Computed values

## Hf₃S₄Se₂ [Cm]
r²SCAN results
remark: doubtful
me*: 0.55 m_e

## Sn₄TeS₃Se₄ [P3m1], two-dimensional (2D) nanosheet, 2 monolayers
optB86b-vdW results
me*: 0.32 m_e

## Sb₂Se₃ [Pnma], two-dimensional (2D) nanosheet, 1 layer thick
LDA results
remark: doubtful
me*: 0.13 m_e

## SrPb₂BaHF₇ [Amm2]
PBE results
me*: 0.61 m_e

## BeZn₅O₆ [P31m]
LDA results
me*: 0.20 m_e

## Cd4STe3 [Pmm2]
LDA results
me*: 0.05 m_e

## Al₂GaBAs₄ [P4̄2m]
PBE results
me*: 0.22 m_e

## In₃Ga₃Se₅Te [Cm], two-dimensional (2D) nanosheet, 2 monolayers
PBE+D3(BJ) results
me*: 0.15 m_e